First-principles data

TaGaAl [Cmcm] by DFT (r2SCAN) => avg. Bader vol. (Ta) 18.1 Å^3, avg. Bader vol. (Ga) 16.4 Å^3, avg. Bader vol. (Al) 13.6 Å^3
tetragonal LaMg6Cu2 [P4/mmm, no. 123] by DFT (r2SCAN) => avg. Bader vol. (La) 25.1 Å^3, avg. Bader vol. (Mg) 16.8 Å^3, avg. Bader vol. (Cu) 35.0 Å^3